DFT results

[DFT (r2SCAN)] Ca2CuN2 (C2/m): average Cu-site bond length (3 nearest neighbors) = 1.938 angstrom